DFT results

Task: estimate the r²SCAN result for RbEu2Ta3O10 [P4/mmm].
Answer: volume 14.7 Å³/atom

Task: estimate the PBE result for Na2Ca2O3 [I41md].
Answer: volume 17.0 Å³/atom

Q: What does PBE give for orthorhombic perovskite EuHfO3?
A: The volume is 13.8 Å³/atom.

Task: estimate the PBE result for Fe3Co4Be [Im-3m].
Answer: volume 10.9 Å³/atom